{"formula": "zirconium telluride (Zr3Te2)", "sg": "I4/mmm", "case": "(001)-oriented surface", "xc": "optB86b-vdW", "E_vac − EF [eV]": 4.3}